First-principles data

With DFT-HSE06, we obtain for a neutral Te vacancy (site 5 of 6) in MgCdZn4Te6 (space group Pmm2) (24-atom cell) a calculated widest band gap in the vicinity of the Fermi level of 1.896 eV and a calculated electronic gap between occupied and empty levels of 1.896 eV.

Calculations on substitutional Cd on the Ag site (CdAg) in chalcopyrite AgAlSe₂ (1 out of 10) with optB86b-vdW (remark: doubtful: it includes the strain energy of another functional's geometry) yield a ΔE_sub of 0.57 eV.

Calculations on a two-dimensional crystal of Sb₂STe₂ (space group Pm) (2-layer) with r²SCAN+D3(BJ) (remark: doubtful) yield a conduction band minimum below the vacuum level of 4.79 eV.

With MS-PBEl, we obtain for the (100) face of Hf₂Ni₂Au (space group P4/mbm) (3.5 Å thin film) (remark: doubtful: it includes the strain energy of another functional's geometry) a surface formation energy of 2.06 J/m^2.

Calculations on In₅Ga₂P₇ (space group R3m) with r²SCAN+D3(BJ) yield a calculated widest band gap in the vicinity of the Fermi level of 0.984 eV and a calculated electronic gap between occupied and empty levels of 0.984 eV.

With PET-OMat-S (machine-learned potential), we obtain for substitutional Sb on the P site (SbP) in In₄NPAs₂ (space group Pmm2) (1 out of 4) a ΔE_sub of 0.41 eV.

With DFT-PBEsol, we obtain for a neutral Co vacancy (VCo) (site 2 of 4) in Co₇Ge₄ (space group P-6m2) (33-atom host supercell) a DOS within ~0.4 eV of E_F of 1.062 states/eV per atom, a spin polarization P close to the Fermi level of -36.31 %, a net spin magnetisation per cell of 10.53 Bohr magnetons and a maximum atom-resolved spin moment of 1.194 Bohr magnetons.

With PET-OMAD-S (machine-learned potential), we obtain for the (11-20) surface of La2CuSi (space group R3m) (4.2 Å film) a surface formation energy of 0.99 J/m^2.

Calculations on Lu₈O₈H₇F (space group R3m) with DFT-HSE06 yield a ΔE_f of -2.55 eV per atom.

Calculations on the (010) face of Sr₅Si₄ (space group C2/m) (7.2 Å thin film) with MACE-MPA-0 (machine-learned potential) yield a surface formation energy of 0.77 J/m^2.

With DFT-HSE06, we obtain for YFe₄Ni₈ (space group C2/m) a DOS within ~0.4 eV of E_F of 0.222 states/eV per atom, a spin polarization P close to the Fermi level of 8.24 % and a maximum atom-resolved spin moment of 3.320 Bohr magnetons.

With DFT-r2SCAN, we obtain for substitutional Cd on the Y site (CdY) in A-type Y₂O₃ (space group P-3m1) (1 out of 18) a lattice constant a of 3.664 Å, a c-axis lattice parameter of 5.850 Å, a ⟨d⟩ from the doped site to its 7 NNs of 2.530 Å and a relative variation of the volume per atom of 0.516 %.